Computed values

α-cristobalite SiO2(101) with 4.9 single silanols per nm², band of the twist of CH2 bonded to C and Si (mixed with the rock of CH3 bonded to C; the lower in wavenumber of 2 such; one mode per cell) at the reacting site after the step O-H* + Si(nPr)(OMe)3 → O-Si(nPr)(OMe)2* + MeOH, 1.6 nm² cell by r2SCAN+rVV10 (remark: such values missed their lab check in r2SCAN+rVV10; the product may have lower forms) → harmonic vibrational wavenumber ν̃ 1011 cm⁻¹
the gas-phase dissociative electron attachment e⁻ + InMe2(AsH3) → InMe2⁻ + AsH3 by ωB97M-V//ωB97X-D3(BJ) (remark: not checked against measurements) → thermodynamic energy threshold E_thr at 0 K -1.07 eV
GaN (P63mc), ordered alloy with Al substituting for 1 of 6 Ga atoms, wurtzite phase, neutral Ga5AlN6 cell with P31m symmetry, under uniaxial tensile stress in the [0001] direction by r²SCAN → interatomic distance of the most elongated Ga-N neighbor pair at 12.5% strain in tension 2.188 Å, interatomic distance of the most elongated Ga-N neighbor pair at 13.6% strain in tension 2.233 Å, interatomic distance of the most elongated Ga-N neighbor pair at 15% strain in tension 2.301 Å, interatomic distance of the most elongated Ga-N neighbor pair at 17.5% strain in tension 2.605 Å
gas-phase DEA reaction HfClBr + e⁻ → HfCl⁻ + Br by r2SCAN-D4//ωB97X-D3(BJ) (remark: not checked against measurements) → thermodynamic energy threshold E_thr at 0 K 4.14 eV
vacuum-separated HfO2 (011) slab containing 8 cation layers and constructed from the monoclinic structure (space group P21/c), O → NH substitution, 1 per 37 Å² on each side by PBEsol on r2SCAN+rVV10 geometries (remark: not checked against measurements; sensitive to the arrangement of H) → unsigned vacuum potential jump ΔV_vac between opposite faces 0.00 eV
interstitial O at the 180° domain wall on (010) in polar orthorhombic (Pca21) Hf0.5Zr0.5O2, wall propagation by O passage through the cation plane, tetragonal mode flipped with zero polar-layer shift (local Pbca stacking), (001)-layered cations, defect charge -2, located at (0.5, 0, 1) of the nonpolar prototype cell, areal defect density 1/(53 Å²) by PBEsol on r2SCAN+rVV10 geometries (remark: not checked against measurements) → intrinsic domain-wall motion barrier (no defect) for the same wall area 0.729 eV
ZnO, Fe_Zn defect, charge +1, spin 5/2, about C3v symmetry, nucleus: O with 4 Zn at 1.96 to 1.98 Å, 4.95 Å from the atom with the most spin, mean of 9 alike by r2SCAN on HSE06 geometries (remark: in a test radical the isotropic part was over 25% off the all-electron value) → ¹⁷O hyperfine coupling (A_xx + A_yy + A_zz)/3 -0.42 MHz, ¹⁷O dipolar hyperfine coupling T (A∥ = a_iso + 2T) -0.21 MHz
a-InGaZnO4 cooled at a rate of 270 × 10¹² K/s, O atom (bonded to 1 In, 1 Ga and 1 Zn; 2.11 Å from the defect) at interstitial H (charge +1; as a hydroxyl; nearest metals Ga at 2.4 Å, Zn at 2.4 Å, Zn at 2.6 Å, Zn at 2.9 Å and Zn at 3.2 Å) by r²SCAN (remark: not checked against measurements; a learned potential made the glass; without the cell's charged background, about 0.2 eV higher per unit of positive charge; with the core hole its sign may differ) → O 1s binding energy shift without final-state effects, relative to the O average in the defect-free film -0.24 eV, initial-state O 1s core-level binding energy shift relative to the same atom in the defect-free structure 0.16 eV
unmodified molybdenum (110), ordered monolayer of the phosphonic acid C18H39O3P (R-PO(OH)2 → RPO3* + H2, R = octadecyl) by BEEF-vdW on rev-vdW-DF2 geometries (remark: not checked against measurements; a small difference, which magnifies errors) → incremental reaction energy per added molecule (3.58 → 4.09 nm⁻², negative if exothermic) -3.0 eV, incremental reaction energy per added molecule (4.09 → 4.77 nm⁻², negative if exothermic) -3.1 eV
gaseous SrCl2, name: strontium dichloride by PBE0-D3(BJ)//ωB97X-D3(BJ) (remark: not checked against measurements) → first vertical ionization energy 9.91 eV, adiabatic ionization energy (AIE) 9.10 eV, VEA 1.01 eV, adiabatic electron affinity 1.14 eV, anion VDE 1.28 eV
AlHCl2 adsorbed on Al/Co-terminated CoAl(110) by detailed balance with unit sticking on rev-vdW-DF2 (remark: this method missed its lab check on binding energies) → log10 k_des (s⁻¹) at 200 °C -12.0, log10 k_des (s⁻¹) at 300 °C -7.1, log10 k_des (s⁻¹) at 400 °C -3.7
bond scission of adsorbed CH3CH that gives CH3C* and H* on iridium (211) by r2SCAN+rVV10//rev-vdW-DF2 (remark: the same calculation in rev-vdW-DF2 missed its lab check) → transition-state energy relative to the adsorbed reactant 0.31 eV